We ran HSE06 on r²SCAN geometries on a Zn atom (neighbours O at 1.88, 1.95, 2.05 and 2.12 Å; nearest metal In at 2.96 Å; 2.42 Å from the defect) at an O vacancy (charge +1; the missing O was bonded to 2 In and 2 Zn; nearest metals In at 1.9 Å, In at 2.2 Å, Zn at 2.4 Å, Zn at 3.1 Å and Zn at 3.6 Å) in amorphous InGaZnO4 with a low mass density of 5.53 g cm⁻³ (remark: not checked against measurements; a learned potential made the glass; the isotropic part lacks core polarization; this form is never the stable one in HSE06) and found that its isotropic value of the ⁶⁷Zn hyperfine A tensor is 29.1 MHz, its ⁶⁷Zn HFC tensor principal value of least magnitude is 26.8 MHz, its intermediate-magnitude principal value of the ⁶⁷Zn hyperfine tensor is 27.8 MHz and its ⁶⁷Zn hyperfine tensor eigenvalue of greatest magnitude is 32.7 MHz.